| compound | system | theory | remark | result |
|---|---|---|---|---|
| interstitial O in amorphous InGaZnO4 | at a site where it rests at charge 0 as a peroxide ion, with O bonded to Ga at 1.85 Å, In at 2.28 Å, In at 2.29 Å, and O bonded to Zn at 1.96 Å, In at 2.22 Å | DD-PBE0 | a learned potential made the glass; not checked against measurements, and a related check on crystals missed; a single hole may be bound too weakly; one site in one model | correlation energy U including structural relaxation -0.94 eV |
| O vacancy near the SiO2/Si(001) interface (model 2) | 5.2 Å into the amorphous SiO2 from interface 1, at a site bonded to 2 Si | hybrid DFT (HSE06) | one site in one model; this method missed its lab check | effective correlation energy U_eff at charge state +1 -2.13 eV |